rhombohedral LaScSe$_{2}$ in R$\bar{3}$m, constrained to the YScSe$_{2}$ lattice by r2SCAN meta-GGA → resistivity times mean free path, ρλ (in the basal plane) 12.93 10⁻¹⁶ Ω m², resistivity times mean free path, ρλ (along c) 10.31 10⁻¹⁶ Ω m²
beta-MoGe2 in I4/mmm by DFT (PBEsol) → resistivity times mean free path, ρλ (in the basal plane) 52.44 10⁻¹⁶ Ω m², resistivity times mean free path, ρλ (along c) 21.31 10⁻¹⁶ Ω m²
Ba2Rh in P-3m1, on the lattice of Ba2Au by DFT (PBEsol) → resistivity times mean free path, ρλ (in the basal plane) 26.95 10⁻¹⁶ Ω m², resistivity times mean free path, ρλ (along c) 28.20 10⁻¹⁶ Ω m²
BaAgGe in P-6m2 by DFT (PBEsol) → resistivity times mean free path, ρλ (in the basal plane) 12.67 10⁻¹⁶ Ω m², resistivity times mean free path, ρλ (along c) 29.25 10⁻¹⁶ Ω m²
tetragonal Hf$_{2}$Ir in P4/mmm by DFT (PBEsol) → resistivity times mean free path, ρλ (in the basal plane) 9.659 10⁻¹⁶ Ω m², resistivity times mean free path, ρλ (along c) 18.86 10⁻¹⁶ Ω m², Poisson's ratio (Hill average) 0.326, longitudinal speed of sound in a polycrystal 3.909 km/s, transverse speed of sound in a polycrystal 1.987 km/s, elastic Debye temperature 251.0 K
tetragonal Ta$_{4}$CN in I$\bar{4}$m2 by DFT (PBEsol) → resistivity times mean free path, ρλ (in the basal plane) 8.912 10⁻¹⁶ Ω m², resistivity times mean free path, ρλ (along c) 25.57 10⁻¹⁶ Ω m², Poisson's ratio (Hill average) 0.349, longitudinal speed of sound in a polycrystal 4.715 km/s, transverse speed of sound in a polycrystal 2.270 km/s, elastic Debye temperature 319.7 K
tetragonal Nb$_{2}$VAu in P4/mmm by r2SCAN meta-GGA → resistivity times mean free path, ρλ (in the basal plane) 9.489 10⁻¹⁶ Ω m², resistivity times mean free path, ρλ (along c) 8.427 10⁻¹⁶ Ω m²
tetragonal VNb$_{2}$CN$_{2}$ in I4/mmm by DFT (PBEsol) → resistivity times mean free path, ρλ (in the basal plane) 4.618 10⁻¹⁶ Ω m², resistivity times mean free path, ρλ (along c) 9.743 10⁻¹⁶ Ω m², Poisson's ratio (Hill average) 0.240, longitudinal speed of sound in a polycrystal 7.925 km/s, transverse speed of sound in a polycrystal 4.636 km/s, elastic Debye temperature 707.7 K
tetragonal CaYTiPt$_{2}$ in I$\bar{4}$m2 by DFT (PBEsol) → resistivity times mean free path, ρλ (in the basal plane) 18.37 10⁻¹⁶ Ω m², resistivity times mean free path, ρλ (along c) 20.00 10⁻¹⁶ Ω m², Poisson's ratio (Hill average) 0.389, longitudinal speed of sound in a polycrystal 3.925 km/s, transverse speed of sound in a polycrystal 1.673 km/s, elastic Debye temperature 199.6 K
MgTi2Pd3 in P4/mmm by DFT (PBEsol) → resistivity times mean free path, ρλ (in the basal plane) 9.130 10⁻¹⁶ Ω m², resistivity times mean free path, ρλ (along c) 8.562 10⁻¹⁶ Ω m², Poisson's ratio (Hill average) 0.328, longitudinal speed of sound in a polycrystal 5.181 km/s, transverse speed of sound in a polycrystal 2.619 km/s, elastic Debye temperature 353.0 K
tetragonal Mg$_{4}$RhAg in P4/mmm by DFT (PBEsol) → resistivity times mean free path, ρλ (in the basal plane) 13.09 10⁻¹⁶ Ω m², resistivity times mean free path, ρλ (along c) 16.62 10⁻¹⁶ Ω m², Poisson's ratio (Hill average) 0.263, longitudinal speed of sound in a polycrystal 4.889 km/s, transverse speed of sound in a polycrystal 2.771 km/s, elastic Debye temperature 351.6 K
BaLaRu2Ge2 in P4mm by DFT (PBEsol) → resistivity times mean free path, ρλ (in the basal plane) 26.58 10⁻¹⁶ Ω m², resistivity times mean free path, ρλ (along c) 18.20 10⁻¹⁶ Ω m², Poisson's ratio (Hill average) 0.241, longitudinal speed of sound in a polycrystal 3.385 km/s, transverse speed of sound in a polycrystal 1.977 km/s, elastic Debye temperature 227.6 K
tetragonal LaAuZn$_{2}$Ga in I4mm by DFT (PBEsol) → resistivity times mean free path, ρλ (in the basal plane) 11.54 10⁻¹⁶ Ω m², resistivity times mean free path, ρλ (along c) 15.14 10⁻¹⁶ Ω m², Poisson's ratio (Hill average) 0.341, longitudinal speed of sound in a polycrystal 3.846 km/s, transverse speed of sound in a polycrystal 1.889 km/s, elastic Debye temperature 234.1 K
trigonal PdNiIn$_{3}$ in P3m1 by DFT (PBEsol) → resistivity times mean free path, ρλ (in the basal plane) 13.00 10⁻¹⁶ Ω m², resistivity times mean free path, ρλ (along c) 19.56 10⁻¹⁶ Ω m², Poisson's ratio (Hill average) 0.303, longitudinal speed of sound in a polycrystal 4.395 km/s, transverse speed of sound in a polycrystal 2.337 km/s, elastic Debye temperature 294.1 K
trigonal SrLa$_{2}$Se$_{3}$ in P$\bar{3}$m1 by DFT (PBEsol) (remark: doubtful) → resistivity times mean free path, ρλ (in the basal plane) 20.26 10⁻¹⁶ Ω m²
rhombohedral WPt$_{5}$ in R32 by DFT (PBEsol) → resistivity times mean free path, ρλ (in the basal plane) 12.40 10⁻¹⁶ Ω m², Poisson's ratio (Hill average) 0.360, longitudinal speed of sound in a polycrystal 4.518 km/s, transverse speed of sound in a polycrystal 2.115 km/s, elastic Debye temperature 287.3 K